Computed values

* cubic diamond (carbon), tin–oxygen defect pair (Sn<sub>C</sub>–O<sub>C</sub>), q = -1, point group C1: PBEsol at r²SCAN's lattice bond length O-C (at the defect) 1.297 Å
* β-Si<sub>3</sub>N<sub>4</sub> (0001) surface without adsorbates, O atom (in C3H7O; bonded to C, and to Si of the surface) of reacted iPrOH (split into C3H7O (on Si) and H (on N)), 0.67 nm⁻² coverage: r²SCAN+rVV10 (remark: the surface is metastable, as it has a lower form; other products may be lower) bond length O-C 1.44 Å, bond length O-Si (to the surface) 1.60 Å, height above the adsorbate-free surface's top heavy atom 1.2 Å
* adsorbate-free Cu(111), O atom (bonded to C and Ti) of intact adsorbed Ti(OiPr)4, 0.67 nm⁻² coverage: r²SCAN+rVV10 bond length O-C 1.42 Å, bond length O-Ti 1.77 Å, height above the adsorbate-free surface's top heavy atom 4.7 Å
* amorphous Si2N2O with 1.7 NH2, 3.4 OH and 3.4 NH per nm², O atom (bonded to C, and to Si of the surface) of intact adsorbed hexafluoroacetylacetone (enol), coverage 0.85 per nm²: r²SCAN+rVV10 (remark: one small patch, and a learned potential made the glass; the surface is metastable, as it has a lower form; at best metastable, as a reacted form is lower) bond length O-C 1.32 Å, bond length O-Si (to the surface) 1.81 Å, height above the adsorbate-free surface's top heavy atom -0.6 Å
* low-cristobalite SiO<sub>2</sub> (101) facet terminated by single silanols at 4.9/nm², O atom (in C6H13O3V; bonded to C and V) of the adsorbed product of the step O-VO(OiPr)2* + H → O-VO(OiPr)(OCMe2)* + H2 (earlier: VO(OiPr)3 binds at O-H and loses OiPr as iPrOH), 0.61 nm⁻² coverage: r²SCAN+rVV10 (remark: the product may have lower forms) bond length O-C 1.23 Å, bond length O-V 2.05 Å, height above the adsorbate-free surface's top heavy atom 2.0 Å
* adsorbate-free Al(111), O atom (in C6MoO5; bonded to C; one of 5 alike) of reacted Mo(CO)6 (split into C6MoO5 (on Al) and O (on Al)), 0.91 nm⁻² coverage: r²SCAN+rVV10 (remark: other products may be lower) bond length O-C 1.15 Å, height above the adsorbate-free surface's top heavy atom 3.4 Å
* bare rutile TiO2(110), O atom (in C5HF6O2; bonded to C, and to Ti of the surface; one of 2 alike) of reacted hexafluoroacetylacetone (enol) (split into C5HF6O2 (on Ti) and H (on O)), coverage 0.87 per nm²: r²SCAN+rVV10 (remark: other products may be lower) bond length O-C 1.26 Å, bond length O-Ti (to the surface) 2.04 Å, height above the adsorbate-free surface's top heavy atom 0.8 Å
* bare Ge(100), with buckled dimers (p(2×2)), O atom (in C5O5W; bonded to C; 5.1 Å above the adsorbate-free surface's top heavy atom) of reacted W(CO)6 (split into C5O5W (on Ge) and CO (on Ge)), coverage 0.78 per nm²: r²SCAN+rVV10 (remark: other products may be lower) bond length O-C 1.15 Å